DFT results

rhombohedral indium monoselenide, Ge at the Se position (Ge(Se)), site 3a, first coordination shell 3 × In, average site–In distance 2.65 Å
functional: HSE06
distance from the Ge atom to its nearest neighbour, In (charge 0): 2.57 Å
displacement of the Ge atom from the lattice site (charge 0): 0.20 Å
distance from the Ge atom to its nearest neighbour, In (charge -1): 2.58 Å
displacement of the Ge atom from the lattice site (charge -1): 0.19 Å
distance from the Ge atom to its nearest neighbour, In (charge -2): 2.61 Å
displacement of the Ge atom from the lattice site (charge -2): 0.53 Å

indium(III) phosphide (InP), Ge at the P position (Ge(P))
functional: HSE06
distance from the Ge atom to its nearest neighbour, In (charge 0): 2.56 Å
displacement of the Ge atom from the lattice site (charge 0): 0.04 Å
distance from the Ge atom to its nearest neighbour, In (charge -1): 2.55 Å
displacement of the Ge atom from the lattice site (charge -1): 0.02 Å

zinc-blende InAs (F-43m), Ge on As's site
functional: HSE06
distance from the Ge atom to its nearest neighbour, In (charge 0): 2.58 Å
displacement of the Ge atom from the lattice site (charge 0): 0.01 Å